DFT results

| Crystal | Symmetry | Case | Theory | Remark | Surface energy [J/m²] |
|---|---|---|---|---|---|
| Rh2PtIn(100) surface | No. 139 | 8.0 Å thick layer | PET-OMAD-S (machine-learned potential) | - | 1.8 |
| PdNiIn3(10-10) surface | No. 164 | 11.5 Å thick layer | r2SCAN+rVV10 | - | 1.5 |
| half-Heusler TaCoSn(110) surface | No. 216 | 4.2 Å thick layer | HSE06 | doubtful: it includes the strain energy of another functional's geometry | 2.2 |
| YScAs(101) surface | No. 129 | 10.8 Å thick layer | PBEsol | - | 1.7 |
| KCoCl3(10-10) surface | No. 194 | 11.8 Å thick layer | PBEsol | - | 0.1 |
| BaCa2Zn2Ga2 | R-3m | (11-20) surface, 11.4 Å film | r2SCAN+SOC | doubtful: it includes the strain energy of another functional's geometry | 0.8 |
| ordered In0.8Ga0.2As0.8Sb0.2(100) surface | No. 119 | 4.3 Å thick layer | LDA | doubtful: it includes the strain energy of another functional's geometry | 0.5 |
| RuIrNi2Al4(11-20) surface | No. 166 | 10.4 Å thick layer | MACE-MPA-0 (machine-learned potential) | - | 1.7 |
| CaPt2In(10-10) surface | No. 194 | 7.9 Å thick layer | HSE06 | doubtful: it includes the strain energy of another functional's geometry | 1.2 |
| Ti4IrCu(110) surface | No. 123 | 6.4 Å thick layer | HSE03 | doubtful: it includes the strain energy of another functional's geometry | 2.3 |
| Sc2HfRu3 | P4/mmm | (101) surface, 12.1 Å film | WC | doubtful: it includes the strain energy of another functional's geometry | 2.5 |
| ordered Hg0.5Zn0.5S0.5Se0.5(11-20) surface | No. 160 | 4.0 Å thick layer | PBEsol | - | 0.2 |